DFT (LDA) gives a neutral Ti vacancy (next to 6 N) in Ti3GaCN [P-3m1] (48-atom cell) a density of states within about 0.4 eV of the Fermi level of 0.370 states/eV per atom.
DFT (LDA) predicts that SrScAgSSe2 [Cmcm, no. 63] (remark: doubtful: it includes the strain energy of another functional's geometry) has a formation energy of -1.50 eV/atom.
DFT (r2SCAN) gives Hg_{Ga} (site 1 of 3) in InGa3As4 [Pm, no. 6] (1-in-12 replacement) a lattice constant a of 6.758 Å, a lattice constant b of 4.058 Å, a lattice constant c of 7.115 Å, a mean distance from the doped site to its 4 nearest neighbours of 2.616 Å and a change in volume per atom of 1.122 %.
r²SCAN+D3(BJ)-ATM predicts that the (10-10) surface of CdZn2Se3 [P31m] (12.2 Å film) has an ionization energy of 5.93 eV.
DFT-PBEsol predicts that K4H3F [I4/mmm, no. 139] has a volume of 20.9 Å³/atom.
GW (G₀W₀@r²SCAN) predicts that Sn3PbO8 [Pm, no. 6] has a calculated band gap of 1.49 eV.
DFT (r2SCAN) gives a (11-20)-oriented surface of CuCoS2 [R-3m, no. 166] (14.9 Å slab) an electron affinity of 5.25 eV.
HSEsol predicts that a neutral Al vacancy in MnCo2Al [P4/mmm] (32-atom cell) has a density of states within about 0.4 eV of the Fermi level of 0.411 states/eV per atom, a spin polarisation near the Fermi level of -27.61 %, a net spin moment of the cell of 48.8 μB and a largest spin moment on one atom of 3.639 μB.
DFT (r2SCAN) gives Mg3Sc2Au2Zn [P-4m2, no. 115] a density of states within about 0.4 eV of the Fermi level of 0.460 states/eV per atom.
r²SCAN+D3(BJ)-ATM gives Sb_{Cu} in CuMoO4-III (1-in-4 replacement) (remark: not the ground state) a net spin moment of the cell of 0.000 μB and a largest spin moment on one atom of 0.000 μB.
DFT (r2SCAN) predicts that a (0001) film of VSn2 (about 7 Å thick, with Ge for the outermost Sn) has a net magnetic moment of 0.87 μB/atom.
hybrid DFT (HSE06) predicts that Se_{As} in K4BeAs2 [R-3m, no. 166] (1-in-8 replacement) (remark: doubtful: it includes the strain energy of another functional's geometry) has a substitution energy of -0.51 eV.
hybrid DFT (HSE06) predicts that a (110)-oriented surface of MoRh3Al2 [P4/mmm, no. 123] (4.0 Å slab) (remark: doubtful) has a density of states within about 0.2 eV of the Fermi level of 0.663 states/eV per atom.
DFT-PBEsol gives Y2TaNbN4O2 [Pm] a mean electronic relative permittivity of 7.795 and a long-wavelength refractive index (mean over directions) of 2.792.
PBE0-1/3 predicts that MnPtSe2S2 [P2/m, no. 10] (remark: not the ground state) has a largest spin moment on one atom of 3.749 μB.
DFT (LDA) predicts that Y2InGaAl4 [P4/mmm] (remark: doubtful: it includes the strain energy of another functional's geometry) has an energy of mixing from YGaAl2 and YInAl2 in the P4/mmm structure of 2.637 meV/atom.